Calculated properties

| Compound | Symmetry | Case | Functional | Remark | Result |
|---|---|---|---|---|---|
| In2AlP2As | Cm | - | MS0 | doubtful: it includes the strain energy of another functional's geometry | formation energy from the elements -0.41 eV atom⁻¹ |
| Be2HgZnTeSe3 | Cm | -0.8% biaxial strain in the (001) plane | PBEsol | - | me* 0.11 m_e |